We ran r2SCAN+rVV10 on the reaction P-O + HBr → P-Br + H-O of one molecule with one P-O bond in P2O5-SiO2 glass with an atomic ratio Si:P of 8:1 (model composition Si₃₂P₄O₇₄) (at one 1.58 Å bond picked for a low transition state and for a low product, with the attacked P bonded to 4 O, and the leaving O to 1 P and 1 Si at an angle of 143° to the bond, with the molecule beside it, before it reacts) (remark: the glass is a bond-switching model) and found that its Bader charge on the attacked P atom is 3.80 e, its net Bader charge on the departing O is -1.60 e, its Bader charge on the Br atom of the molecule is -0.50 e and its AIM charge on the hydrogen atom being transferred is 0.45 e.

When the reaction P-O + H2S → P-SH + H-O of one molecule with one P-O bond in BPSG with an atomic ratio B:P:Si = 3:2:14 (modeled as Si₂₈B₆P₄O₇₅) (at one 1.59 Å bond picked as typical, with the attacked P bonded to 4 O, and the leaving O to 1 P and 1 Si at an angle of 129° to the bond, before the molecule comes) is calculated with r2SCAN+rVV10 (remark: the glass is a bond-switching model), the Bader charge on the attacked P atom is 3.75 e and the net Bader charge on the departing O is -1.60 e.